First-principles data

Ca$_5$B$_3$O$_9$F [Cm], fluorine monovacancy (VF); r2SCAN with HSE06 band edges; emission width at 300 K (hole capture at charge 0) 0.64 eV
BaUTiO6 [P21/c], (011) surface, ending in Ba over O, O and TiO, from the bulk band edges; r2SCAN meta-GGA; ionization energy 5.56 eV
Ho$_2$CF$_2$ [P-3m1], (0001) slab, top layer F, then Ho, from the bulk band edges; HSE06 hybrid DFT (remark: 4f levels left out); ionization energy 4.37 eV
InSe [Pnnm], (110) slab, top layer Se, then Se and In; r2SCAN+rVV10; tensile surface stress averaged over directions 0.1 N/m